First-principles data

Ga2Al2P3As [R3m] was studied in GFN1-xTB (tight binding), where its V/N equals 22.0 Å³ per atom. rhombohedral ordered Cd0.5Hg0.5S [R3m, No. 160] was studied in r2SCAN+SOC, where its V/N equals 25.6 Å³ per atom. Within PET-MAD-S 1.6 (machine-learned potential), tetragonal ordered Mg0.8Zn0.2O [I4/m, No. 87] (+1% biaxial strain parallel to (100)) is found to have a V/N of 9.5 Å³ per atom. Within DFT-PBEsol, hexagonal AlLa [P63/mmc, No. 194] is found to have a V/N of 25.2 Å³ per atom.